Calculated properties

Compound & Space group & System & Theory & Remark & Result \\
\hline
CsSiP2O7F & P2_1, no. 4 & Sn-for-P substitution (site 2 of 2), 1 out of 8 & DFT-r2SCAN & - & substitution energy 6.6 eV \\
AlNi6Te2 & Cm, no. 8 & neutral native Al interstitial, 36-site supercell, all Δμ = 0 relative to the elemental phases & DFT-PBEsol & doubtful: a label or description may not fit the structure that was computed & formation energy 0.2 eV \\
HgPt & P4/mmm, no. 123 & (110) surface plane, slab thickness = 4.2 Å & SG4 & - & work function 4.8 eV \\
BaNiGe & Cmce & (001) surface, 11.6 Å film & DFT-PBEsol & - & work function 4.0 eV \\